Simulation summary

Q: What does r²SCAN + spin-orbit coupling give for Pt$_9$FeSc$_2$ (P4/mmm, no. 123)?
A: The orbital moments (spins along c, Fe) is 0.070 μB, the orbital moments (spins along [110], Sc) is -0.003 μB and the orbital moments (spins along [110], Fe) is 0.056 μB.

Q: What does r²SCAN with HSE06 band edges give for a La atom occupying a Ba lattice site (La$_\text{Ba}$) in Ti$_2$BaF$_{10}$ (C2/c, no. 15) (at the chemical potential limit most favorable to the defect) (remark: further charges may be stable; Its formation energy is below zero at every Fermi level, so either the crystal takes up this defect in bulk, or a competing phase that would limit it isn't listed)?
A: The formation energy with Fermi level in mid gap is -1.60 eV.

Task: estimate the HSE06 result for a Zr vacancy (V$_\text{Zr}$) in half-Heusler zirconium nickel stannide (F-43m, no. 216).
Answer: transition level above valence band (-1/-2) 0.54 eV, transition level below conduction band (-1/-2) 0.04 eV, transition level above valence band (-2/-3) 0.55 eV and transition level below conduction band (-2/-3) 0.03 eV

Q: What does r²SCAN+rVV10 and r²SCAN give for KBiSe2 (R-3m)?
A: The hole polaron mass is 4.2 m_e.

Task: estimate the r²SCAN + spin-orbit coupling result for conduction-band electrons in MoWS$_4$ (P-3m1, no. 164) (remark: The undoped crystal's own electrons and holes change the coefficient by 10 μV/K or more up to 10¹⁸ per cm³ at 900 K, and the second set's often at heavier doping and lower temperature too. Those values hang on the gap, and on giving electrons and holes the same relaxation time. r2SCAN usually makes a gap too narrow. HSE06 gives these bands a gap of 1.33 eV).
Answer: highest power factor over relaxation time (300 K) 19 ×10¹⁰ W/(m K² s), highest power factor over relaxation time (600 K) 40 ×10¹⁰ W/(m K² s) and highest power factor over relaxation time (900 K) 58 ×10¹⁰ W/(m K² s)

Task: estimate the r²SCAN result for GeSi$_2$O$_6$ (C2/c, no. 15).
Answer: hole polaron mass 13 m_e

Q: What does r²SCAN + spin-orbit coupling give for CoCaBN (P4/nmm, no. 129)?
A: The orbital moments (spins along c, B) is -0.002 μB and the orbital moments (spins along a, B) is -0.001 μB.

Task: estimate the r²SCAN+rVV10 result for CrP$_2$Se$_6$ (R3, no. 146).
Answer: rms displacement along one axis at 298 K (Cr) 0.106 Å, rms displacement along one axis at 298 K (P) 0.105 Å and rms displacement along one axis at 298 K (Se) 0.121 Å

Task: estimate the r²SCAN + spin-orbit coupling result for Na2FeInO4 (P2/m).
Answer: orbital moments (spins along b, Fe) 0.016 μB and orbital moments (spins along [1 0 −0.13], Fe) 0.017 μB

Q: What does r²SCAN + spin-orbit coupling give for LuFe4Al8 (I4/mmm)?
A: The magnetic anisotropy constant is -0.27 MJ/m³ and the magnetic anisotropy energy is -0.079 meV per magnetic atom.

Task: estimate the r²SCAN shifted to the HSE06 gap result for PtAg$_2$KF$_8$ (P-1, no. 2).
Answer: direct absorption at 589 nm 7.1 per μm

Task: estimate the r²SCAN result for iridium-193 Mössbauer spectra of Al$_3$Ir$_2$NiTi$_3$ (P-62m, no. 189).
Answer: quadrupole splitting (Ir) 4.31 mm/s, field gradient Vzz (Ir) 27.9 ×10²¹ V/m² and field gradient's asymmetry (Ir) 0.00

Q: What does DD-RSH-CAM give for a Sb vacancy (V$_\text{Sb}$) in Ba$_2$Li$_2$SbAs (P-6m2, no. 187) (remark: further charges may be stable)?
A: The transition level above valence band (+2/+1) is 0.49 eV, the transition level below conduction band (+2/+1) is 0.96 eV, the transition level above valence band (+1/0) is 1.43 eV and the transition level below conduction band (+1/0) is 0.01 eV.

Task: estimate the HSE06 result for an interstitial Cl atom (Cl$_\text{i}$) in glassy Sn$_{0.3333}$O$_{0.6667}$ (remark: this method missed its lab check; a learned potential made the glass).
Answer: standard deviation over sites of the vertical level above valence band (charge 0 to +1) 0.21 eV

Q: What does r²SCAN give for InPtLa$_4$ (F-43m, no. 216)?
A: The field gradient Vzz (Pt) is 32.9 ×10²¹ V/m² and the field gradient's asymmetry (Pt) is 0.00.

Task: estimate the r²SCAN result for IrRuO$_4$ (I4$_1$md, no. 109).
Answer: fastest magnon speed 160 km/s and slowest magnon speed 65 km/s

Task: estimate the HSE06 result for Pu$_2$AgS$_4$ (Fd-3m, no. 227).
Answer: calculated band gap 0.34 eV

Q: What does r²SCAN+rVV10 with HSE06 band edges give for a cubic Bi$_4$Si$_3$O$_{12}$(110)/cubic Y$_2$O$_3$(110) heterostructure (remark: this method missed its lab check)?
A: The conduction offset (film less substrate) is -1.15 eV.

Q: What does r²SCAN give for Bi2CuO4 (I4cm)?
A: The rms displacement at 298 K (Bi, c) is 0.090 Å, the rms displacement at 298 K (Bi, perpendicular to c) is 0.088 Å, the rms displacement at 298 K (Cu, c) is 0.095 Å, the rms displacement at 298 K (Cu, perpendicular to c) is 0.078 Å, the rms displacement at 298 K (O, c) is 0.112 Å and the rms displacement at 298 K (O, perpendicular to c) is 0.099 Å.

Task: estimate the r²SCAN result for iridium-193 Mössbauer spectra of IrRh$_2$Zr$_3$ (Cmmm, no. 65).
Answer: quadrupole splitting (Ir) -0.20 mm/s, field gradient Vzz (Ir) -1.20 ×10²¹ V/m² and field gradient's asymmetry (Ir) 0.80

Task: estimate the r²SCAN result for LaPtGa (Pnma).
Answer: field gradient Vzz (Pt) 33.0 ×10²¹ V/m² and field gradient's asymmetry (Pt) 0.05

Task: estimate the r²SCAN result for gold-197 Mössbauer spectra of AuCuPdMn (I-4m2, no. 119).
Answer: quadrupole splitting (Au) 1.09 mm/s, field gradient Vzz (Au) 10.3 ×10²¹ V/m² and field gradient's asymmetry (Au) 0.00

Q: What does r²SCAN + spin-orbit coupling give for Sn$_3$SrSe$_4$ (Pm, no. 6) (remark: The undoped crystal's own electrons and holes change the coefficient by 10 μV/K or more up to 10¹⁸ per cm³ at 900 K, and the second set's often at heavier doping and lower temperature too. Those values hang on the gap, and on giving electrons and holes the same relaxation time. r2SCAN usually makes a gap too narrow. HSE06 gives these bands a gap of 0.83 eV)?
A: The undoped conductivity over relaxation time (third, 300 K) is 8.3e-07 ×10¹⁸ per Ω m s.

Task: estimate the r²SCAN result for a neutral Zn vacancy (V$_\text{Zn}$) in In$_2$ZnCu$_2$S$_5$ (Cm, no. 8) (μ_Zn at the Zn-rich limit) (remark: ends as Cu on Zn's site beside a vacancy of Cu).
Answer: defect formation energy 1.45 eV